With r2SCAN+rVV10 with HSE06 band edges, we obtain for the point defect Mg_Y in Ba2YGaTe5 [Cmc21] a unpaired electrons (charge +1) of 0.00, a unpaired electrons (charge 0) of 1 and a unpaired electrons (charge -1) of 0.00.

With r2SCAN+rVV10 with HSE06 band edges, we obtain for the point defect V_Se in AgIn2PSe2 [I-4m2] a unpaired electrons (charge 0) of 0.00 and a unpaired electrons (charge -1) of 1.

Calculations on the point defect V_Si in wurtzite-stannite Ag2ZnSiS4 with r2SCAN with HSE06 band edges yield a unpaired electrons (charge +2) of 0.00, a unpaired electrons (charge +1) of 1, a unpaired electrons (charge 0) of 0.00, a unpaired electrons (charge -1) of 1, a unpaired electrons (charge -2) of 0.00 and a unpaired electrons (charge -4) of 0.00.

Calculations on the point defect In_Sn in In2SnO5 [Cmcm] with r2SCAN with HSE06 band edges yield a unpaired electrons (charge +2) of 1, a unpaired electrons (charge +1) of 0.00, a unpaired electrons (charge 0) of 1 and a unpaired electrons (charge -1) of 0.00.